We ran DFT (r2SCAN) on TiTaC2 [R-3m] and found that its density is 9.824 g/cm³, its mean distance to the nearest neighbour is 2.198 Å, its lattice constant a is 3.118 Å, its lattice constant c is 15.23 Å and its mean distance from the Ti site to its 6 nearest neighbours is 2.193 Å. We ran DFT (r2SCAN) on Al3PAs2 [Imm2] (+2% uniaxial strain along [010]) and found that its volume is 22.3 Å³ per atom. When TaWCB [P-6m2] is calculated with PET-OMAD-S (machine-learned potential), the volume is 13.0 Å³ per atom. When ordered TiSi0.5Ge0.5 [C2/m] (+5.4% shear strain between [001] and [010]) is calculated with DFT-PBEsol, the density of states within about 0.2 eV of the Fermi level is 0.558 states/eV per atom, the energy relative to the unstrained cell is 6.523 meV/atom and the shear stress is 2.871 GPa. When α-LiBO2 (-1% biaxial strain in the (001) plane) is calculated with DFT (r2SCAN), the hole mass (harmonic mean over directions) is 2.111 m_e. We ran DFT (LDA) on Hf2RuTiO8 [C222] and found that its density of states within about 0.4 eV of the Fermi level is 0.322 states/eV per atom, its spin polarisation near the Fermi level is -59.29 % and its largest spin moment on one atom is 1.300 μB. When cubic SnP is calculated with DFT (LDA), the volume is 20.5 Å³ per atom. We ran DFT-PBEsol on Fe2GaO4 [Imma] (+1% biaxial strain in the (100) plane) (remark: doubtful) and found that its density of states within about 0.4 eV of the Fermi level is 0.508 states/eV per atom and its spin polarisation near the Fermi level is 8.07 %.